DFT results

- cubic K3SeF [Pm-3m, No. 221]: DFT (PBEsol) incompressibility 25 GPa
- tetragonal Mn4ZrFe5 [P4/mmm, No. 123], at a pressure of 6 GPa: DFT (r2SCAN) lattice parameter a 2.853 angstrom, c-axis length 15.09 angstrom, ρ_calc 7.978 g/cm³, mean distance to the closest neighbouring atom 2.465 angstrom, average distance from the Mn site to its 8 nearest neighbors 2.456 angstrom
- tetragonal HfTiRhCu3 [P4mm, No. 99], in the unit cell of HfTiRhAu3: DFT (r2SCAN) mean distance to the closest neighbouring atom 2.760 angstrom, Cu-site bond distance averaged over the first neighbor shell 2.904 angstrom
- monoclinic MgLa2FeO6 [C2/m, No. 12], at a pressure of 6 GPa: WC computed band gap 0.00 eV
- Sc2PtAl4Sn2 [I4/mmm]: DFT-LDA average DOS within approximately ±0.2 eV of the Fermi level 0.413 states/eV per atom
- cubic CaCr7O12 [Im-3, No. 204]: DFT (PBEsol) power reflection coefficient at 589 nm 27.41 %, RI at 589 nm 2.986, optical extinction coefficient at a wavelength of 589 nm 0.751, RI at 193 nm 1.908, optical extinction coefficient at a wavelength of 193 nm 1.569
- cubic HfBi [P213, No. 198]: mBEEF formation energy per atom -0.24 eV/atom
- trigonal Fe3Co4Sn2 [P-3m1, No. 164]: DFT (r2SCAN) computed band gap 0.00 eV
- monoclinic Cs2RbTl3I6 [C2/m, No. 12], under biaxial strain of -1.2% in the (001) plane: DFT (PBEsol) E_strained − E_unstrained 0.514 meV atom⁻¹, average in-plane stress (tensile positive) -0.145 GPa
- Ag4Co [Ibam]: r2SCAN-L average DOS within approximately ±0.2 eV of the Fermi level 0.473 states/eV per atom, degree of spin polarisation around EF -36.53 %, largest atomic spin magnetic moment 1.722 Bohr magnetons
- orthorhombic La3Fe2Sn7 [Cmmm, No. 65]: SevenNet-l3i5 (machine-learned potential) formation energy per atom -0.50 eV/atom
- triclinic Cu2HgSiS2TeSe [P1, No. 1], under biaxial strain of -3% in the (001) plane: DFT (r2SCAN) average electron effective mass 0.13 m_0